DFT results

tetragonal BeCd4S5 in I-4, tetragonal; HSE; calculated lowest direct bandgap 2.64 eV
AgZn2GaSe4 in I-42m; HSE; calculated lowest direct bandgap 1.84 eV; calculated E_gap with SO coupling 1.73 eV
triclinic Mn3Na2O7 in P-1, triclinic; r2SCAN+U; calculated lowest direct bandgap 2.12 eV
hexagonal InLuO3 in P63cm, hexagonal; HSE; calculated lowest direct bandgap 3.55 eV
witherite (BaCO3) in Pnma; HSE; calculated lowest direct bandgap 6.27 eV; calculated E_gap with SO coupling 6.27 eV
Cu2GaBSe4 in I-4; HSE; calculated lowest direct bandgap 2.16 eV; calculated E_gap with SO coupling 2.09 eV
monoclinic Cd3SrO4 in C2/m, monoclinic; HSE; calculated lowest direct bandgap 2.01 eV; calculated E_gap with SO coupling 1.81 eV; density ρ 7.29 g cm⁻³; energy above the convex hull of competing phases 10 meV atom⁻¹
orthorhombic CuLaO3 in Pnma, orthorhombic; r2SCAN+U; calculated lowest direct bandgap 1.11 eV